the reaction Rh(MeCp)(chd)(g) + 1/2 chd(g) → Rh(s) + 5/2 C6H6(g) + 2 H2(g), chd: 1,3-cyclohexadiene | optB88-vdW//rev-vdW-DF2 (remark: this method missed its lab check, putting depositions too far uphill) | electronic reaction energy -0.65 eV | reaction free energy with each gas at 1 bar (200 °C) -2.89 eV | reaction free energy with each gas at 1 bar (300 °C) -3.27 eV | reaction free energy with each gas at 1 bar (400 °C) -3.65 eV
deposition of solid Mo from gaseous MoO2Cl2 and CH3CH2OH by MoO2Cl2 + 3 CH3CH2OH → Mo + 3 CH3CHO + 2 HCl + 2 H2O, with all other species gaseous | r2SCAN+rVV10//rev-vdW-DF2 (remark: this method missed its lab check, putting depositions too far uphill) | electronic reaction energy 3.40 eV | reaction free energy with each gas at 1 bar (200 °C) 0.89 eV | reaction free energy with each gas at 1 bar (300 °C) 0.46 eV | reaction free energy with each gas at 1 bar (400 °C) 0.02 eV
reaction Ru(acac)3(g) + 24 O3(g) → Ru(s) + 15 CO2(g) + 21/2 H2(g) + 24 O2(g), acac: acetylacetonate | RPBE//rev-vdW-DF2 (remark: this method missed its lab check, putting depositions too far uphill) | electronic reaction energy -81.87 eV | reaction free energy with each gas at 1 bar (200 °C) -99.23 eV | reaction free energy with each gas at 1 bar (300 °C) -102.51 eV | reaction free energy with each gas at 1 bar (400 °C) -105.75 eV
reaction Ni(dmap)2(g) + 3 SiH2Cl2(g) → NiSi2(s) + CH3N(CH3)CH2C(CH3)O(g) + CH3NCH2(g) + SiCl2(g) + 3/2 C2H2(g) + 5/2 H2(g) + 4 HCl(g) + H2O(g), dmap: 1-dimethylamino-2-propoxide | r2SCAN+rVV10//rev-vdW-DF2 (remark: this method missed its lab check, putting depositions too far uphill) | electronic reaction energy 9.78 eV | reaction free energy with each gas at 1 bar (200 °C) 3.09 eV | reaction free energy with each gas at 1 bar (300 °C) 1.87 eV | reaction free energy with each gas at 1 bar (400 °C) 0.65 eV